formula; space group; case; theory; result; measured
MgAu₆In; P6̄m2, no. 187; neutral interstitial Au, 24-atom simulation cell; DFT (r2SCAN); displacement d_max of the most displaced host atom 0.687 angstrom; -
B8 AlP; -; Ni replacing Al, site fraction 1/18; OFR2; DOS near EF (about ±0.4 eV) 0.209 states/eV per atom; -
L12 CoPt₃; -; -; DFT (r2SCAN); "DOS near EF (about ±0.4 eV) 0.784 states/eV per atom; DOS spin polarization near EF -20.26 %; largest atomic spin magnetic moment 2.219 μ_B"; ordered moment = 1.64 μB (Cu3Au type, for Co, atomically ordered)
Li₂ScMnSe₄; P2/m, no. 10; -; r²SCAN+rVV10; "DOS near EF (about ±0.4 eV) 0.224 states/eV per atom; DOS spin polarization near EF 92.83 %; largest atomic spin magnetic moment 4.090 μ_B"; -
Zr₂Ni₂Sn; P4₂/mnm, no. 136; -; DFT-PBEsol; DOS near EF (about ±0.4 eV) 0.564 states/eV per atom; -
Au3CuIn2Sn6; P-3m1; -; hybrid DFT (HSE06); calculated E_gap 0.0 eV; -
Ge₆S₃Se₂Te; Cm, no. 8; -; CAM-B3LYP; "calculated largest energy gap near the Fermi level 2.950 eV; calculated ε(lowest unoccupied) − ε(highest occupied) 2.950 eV"; -
Sn2O3; C2/m; -; BLYP; "calculated largest energy gap near the Fermi level 0.999 eV; calculated ε(lowest unoccupied) − ε(highest occupied) 0.999 eV"; -